Calculated properties

Ti3Sn (space group Pm-3n, no. 223) was studied in DFT (r2SCAN), where its D(E) averaged from about 0.2 eV below to about 0.2 eV above EF equals 1.594 states/eV per atom, its isotropic shear modulus μ (Hill approximation) equals 36.36 GPa, its polycrystalline Young's modulus (Hill) equals 99.20 GPa, its elastic modulus C11 equals 213.8 GPa, its elastic modulus C12 equals 75.82 GPa and its elastic modulus C44 equals 22.98 GPa.
MgBeZn2Te4 (space group R3m, no. 160) (-2.4% equibiaxial strain in (10-10), other strain components zero) was studied in DFT (r2SCAN) (remark: without LO-TO splitting), where its highest Γ-point phonon frequency equals 490 1/cm.
Within PBEsol+DMFT, La2PdZnAs2O2 (space group P-4m2, no. 115) (+2.4% equibiaxial strain in (110), other strain components zero) is found to have a calculated band gap Eg of 0.00 eV.
WSeTe (space group C2/m, no. 12) (biaxially strained by -2% in the (100) plane) was studied in rVV10, where its lowest Γ-point phonon frequency excluding acoustic modes (imaginary reported as negative) equals 95.06 1/cm.
Within hybrid DFT (HSE06), RbSbF6 (rubidium hexafluoroantimonate) (space group R-3, no. 148) is found to have an E_form of -2.67 eV per atom.
Within DFT-PBEsol, Pb3In2O5Se (space group P4/mmm, no. 123) (remark: without LO-TO splitting) is found to have a highest Γ-point phonon frequency of 664 1/cm.
CaF2-type platinum dialuminide (+2.4% [111] uniaxial strain, lateral dimensions fixed) was studied in DFT-PBEsol, where its D(E) averaged from about 0.2 eV below to about 0.2 eV above EF equals 0.400 states/eV per atom, its ⟨vF⟩ equals 9.796 10⁵ m/s, its energy relative to the unstrained structure equals 6.225 meV/atom and its longitudinal stress in uniaxial tension (+) or compression (−) equals 4.708 GPa.
Within PET-MAD-S 1.6 (machine-learned potential), LiAgAl2Se3Te (space group P1) is found to have a cell volume per atom of 25.4 Å³ per atom.